First-principles data

* SrRuRhSi2 (space group I-4m2, #119): MS2 average volume per atom 17.7 Å³/atom
* Ba2Zn2SiGa (space group P-6m2, #187): DFT (r2SCAN) average volume per atom 27.8 Å³/atom
* Ga6Se5S (space group P3m1, #156), +1.6% strain applied along the [1-100] axis: PET-OMAD-S+D3(BJ) (machine-learned potential) average volume per atom 22.6 Å³/atom
* Sn2Cd3S2Te3 (space group R-3m, #166): DFT (r2SCAN) (remark: doubtful: the cell's symmetry or starting geometry may have kept it from a lower structure) average volume per atom 26.5 Å³/atom